r²SCAN+rVV10 predicts that RbCeSe2 (P63/mmc) has a distance between the nearest cerium and selenium atoms of 3.00 Å and a distance between the nearest rubidium and selenium atoms of 3.45 Å. r²SCAN gives IrAuIn3 (P2) a distance between the nearest iridium and indium atoms of 2.65 Å and a distance between the nearest gold and indium atoms of 2.77 Å. r²SCAN+rVV10 gives LiCe5Te8 (C2) a ⟨q_Bader⟩(Li) of 0.91 e, a ⟨q_Bader⟩(Ce) of 1.66 e and a ⟨q_Bader⟩(Te) of -1.15 e. r²SCAN gives Sr4ZnAl (P4/mmm) an EFG V_zz (Zn) of 0.31 ×10²¹ V/m², an EFG asymmetry parameter η at the Zn site of 0.00, a magnitude of e²qQ/h at the Zn site of 0.927 MHz, a highest NQR transition frequency for Zn of 0.278 MHz, an EFG V_zz (Al) of -1.21 ×10²¹ V/m² and an EFG asymmetry parameter η at the Al site of 0.00. r²SCAN predicts that Ru2GeSb (Pmc21) has an EFG V_zz (Ge) of -13.7 ×10²¹ V/m², an EFG asymmetry parameter η at the Ge site of 0.32, a magnitude of e²qQ/h at the Ge site of 64.7 MHz, a highest NQR transition frequency for Ge of 10.7 MHz, an EFG V_zz (Sb) of -16.8 ×10²¹ V/m² and an EFG asymmetry parameter η at the Sb site of 0.84. r²SCAN+rVV10 predicts that Na4La3CeSe8 (R-3m) has a hull distance of 0.0 meV/atom, an E_coh per atom of 4.70 eV per atom and a mass density of 4.77 g/cm^3. r²SCAN gives BaRuZnGa2 (P4/mmm) a 11 component of the elastic stiffness tensor in Voigt notation of 222 GPa, a 12 component of the elastic stiffness tensor in Voigt notation of 11.3 GPa, a 13 component of the elastic stiffness tensor in Voigt notation of 13.2 GPa, a 33 component of the elastic stiffness tensor in Voigt notation of 185 GPa, a 44 component of the elastic stiffness tensor in Voigt notation of 20.9 GPa and a 66 component of the elastic stiffness tensor in Voigt notation of 18.3 GPa. r²SCAN gives half-Heusler HoAuPb (remark: metallic, and in good metals electrons carry most of the heat) a bulk modulus divided by modulus of rigidity of 2.07, a longitudinal sound velocity of 3.34 km/s, a S-wave velocity V_S of 1.81 km/s, an average sound velocity of 2.02 km/s, a Debye temp. of 204 K and a κ_min of 0.44 W/m·K. r²SCAN gives Y2NS (R-3m) a ⟨q_Bader⟩(Y) of 1.81 e, a ⟨q_Bader⟩(N) of -2.07 e and a ⟨q_Bader⟩(S) of -1.55 e. r²SCAN gives GaAsO3 (Pcca) a formation energy per atom of -1.5 eV per atom. r²SCAN gives Mo2CuAl5 (P4/mmm) a number of 4d electrons per molybdenum atom in filled states of 5.7, a DOS-weighted average of E − E_F over occupied Mo 4d states of -2.40 eV, a number of 3d electrons per copper atom in filled states of 9.7, a DOS-weighted average of E − E_F over occupied Cu 3d states of -3.23 eV, a number of 3p electrons per aluminum atom in filled states of 2.1 and a DOS-weighted average of E − E_F over occupied Al 3p states of -4.12 eV. r²SCAN gives Cu4AgBi (F-43m) a copper 3d density of states at the Fermi energy per eV per copper atom of 0.054, a silver 4d density of states at the Fermi energy per eV per silver atom of 0.028, a bismuth 6s density of states at the Fermi energy per eV per bismuth atom of 0.018 and a bismuth 6p density of states at the Fermi energy per eV per bismuth atom of 0.27. r²SCAN+rVV10 gives La5Pt2N2 (Ima2) a N(E_F) with SOC of 0.61 per eV per atom and a cohesive energy with SOC of 5.80 eV per atom. r²SCAN gives La4Ir2Sn3Ge2 (C2/m) a product of resistivity and electron mean free path along the least favourable axis of 69.7 ×10⁻¹⁶ Ω m². r²SCAN gives TaNbFe2B2 (Amm2) a 11 component of the elastic stiffness tensor in Voigt notation of 466 GPa, a 12 component of the elastic stiffness tensor in Voigt notation of 166 GPa, a 13 component of the elastic stiffness tensor in Voigt notation of 120 GPa, a 22 component of the elastic stiffness tensor in Voigt notation of 400 GPa, a 23 component of the elastic stiffness tensor in Voigt notation of 130 GPa and a 33 component of the elastic stiffness tensor in Voigt notation of 408 GPa. r²SCAN predicts that La3Pd20Ge6 (Fm-3m) has a number of 5d electrons per lanthanum atom in filled states of 1.9, a DOS-weighted average of E − E_F over occupied La 5d states of -3.03 eV, a number of 4f electrons per lanthanum atom in filled states of 0.2, a DOS-weighted average of E − E_F over occupied La 4f states of -2.64 eV, a number of 4d electrons per palladium atom in filled states of 9.3 and a DOS-weighted average of E − E_F over occupied Pd 4d states of -3.08 eV. r²SCAN shifted to the HSE06 gap predicts that KY(NH2)4 (C2/c) has a refractive index at 589 nm in a direction 49° from the a axis of 1.65, a principal refractive index at 589 nm (axis inclined 19° to c) of 1.68 and a refractive index n along [010] at λ = 589 nm of 1.68. HSE gives RbCu2SnF8 (P-1) a maximum absolute local magnetic moment on Cu (atomic-sphere integration) of 0.42 μ_B. HSE gives Ca2Sc2Ge2O (I4/mmm) a theoretical E_gap of 0.0 eV. r²SCAN+rVV10 predicts that PbIn2PaCl8 (P2/m) has a hull distance of 68 meV/atom, an E_coh per atom of 3.74 eV per atom, a mass density of 4.17 g/cm^3 and a ΔH_f (incl. SOC) of -1.560 eV per atom. r²SCAN predicts that CoPd4Cu (P4/mmm) has a magnitude of e²qQ/h at the Cu site of 4.77 MHz and a highest NQR transition frequency for Cu of 2.38 MHz. r²SCAN gives Ti5MoPd4 (P4/mmm) an EFG V_zz (Mo) of 7.76 ×10²¹ V/m², an EFG asymmetry parameter η at the Mo site of 0.07, a magnitude of e²qQ/h at the Mo site of 4.13 MHz and a highest NQR transition frequency for Mo of 1.24 MHz. r²SCAN+rVV10 gives K2Ho2PaSe6 (C2/m) a size of the spin moment μ_S per protactinium atom with spin-orbit interaction, neglecting 4f moments of 0.94 μ_B and a net spin magnetic moment with spin-orbit coupling, excluding 4f moments of 0.95 μB per formula unit. r²SCAN gives LaPdAg2In4 (R-3m) an unscreened intraband plasma energy of 4.79 eV, a lowest principal unscreened plasma frequency of 3.71 eV, a position of the lowest plasmon resonance of 11.32 eV, a plasmonic quality factor −ε_1/ε_2 at 633 nm of 0.17, an opaque-surface solar absorptance α_sol of 38 % and a fraction of daylight transmitted by a 10-nm-thick film of 22 %.